Ir6LiAl5 in Cmmm | r²SCAN | distance from Li to its farthest first-shell neighbor 2.584 Å